Crystal & Symmetry & Method & Result \\
\hline
K$_{4}$NpO$_{2}$(SO$_{4}$)$_{2}$Cl & #13 & r2SCAN shifted to the HSE06 gap & refractive index at 589 nm (along b) 1.53; refractive index at 589 nm (at 40° from c) 1.54; refractive index at 589 nm (at 15° from a) 1.63 \\
C$_{22}$H$_{34}$Cu$_{2}$I$_{2}$O$_{4}$S$_{4}$ & #12 & r2SCAN+rVV10 & energy above hull 147 meV/atom; cohesive energy 4.36 eV/atom; density 2.13 g/cm³; formation energy with spin-orbit coupling -0.187 eV/atom \\